Calculations on ordered Ge0.2Si0.8C (I-4m2) with HSE06 yield a net magnetic moment μ of 0.00 μB/atom.